DFT results

With HSE06, we obtain for As_{i} in beta-SiC (net charge +5 e) a smallest eigenvalue of the on-site force-constant matrix of As of 29.3 eV/Å², an As self-force constant in the principal direction of intermediate stiffness of 29.3 eV/Å² and a largest eigenvalue of the on-site force-constant matrix of As of 31.0 eV/Å².
Calculations on As on Ga's site in zinc-blende GaP (F-43m) (neutral) with PBEsol (remark: from a small supercell, whose images affect the defect strongly; the force constants are rough) yield an isotropic on-site force constant of As of 8.8 eV/Å².